DFT results

compound; symmetry; case; theory; result; experiment
PbSi4C5; R3m; -2.4% (0001) biaxial strain; PET-OMat-S (machine-learned potential); lowest optical phonon frequency at Γ (imaginary shown as negative) 67.43 cm⁻¹; -
rocksalt hafnium nitride; Fm-3m; -; LDA; "average DOS within approximately ±0.2 eV of the Fermi level 0.288 states/eV per atom; Fermi velocity averaged over the Fermi surface 11.45 10⁵ m/s; G_VRH 176.6 GPa; Young's modulus (Voigt–Reuss–Hill average) 444.2 GPa; elastic tensor component C11 688.0 GPa; elastic tensor component C12 114.6 GPa"; shear modulus = 202 GPa (cubic), Young's modulus = 498 GPa (rock salt, orientation average from single-crystal elastic constants), C11 = 679 GPa (rock salt), C12 = 119 GPa (rock salt)